DFT results

A zirconium substitutional on titanium (13-fold site) in Ti4MnCu in #123 (1 in 16) was studied in PBEsol, where its energy of substitution equals 0.48 eV.
A gallium substitutional on cadmium in chalcopyrite CdGeAs2 (1 in 8) was studied in PBEsol, where its energy of substitution equals 0.15 eV.
A lead substitutional on tin (8-fold site) in In5Ga2Sn4 in #12 (1 in 12) was studied in HSE06, where its energy of substitution equals -0.05 eV.
A platinum substitutional on nickel (next to 11 Ni and 1 P) in Ni8P in #139 (1 in 24) was studied in PBEsol, where its energy of substitution equals -0.05 eV.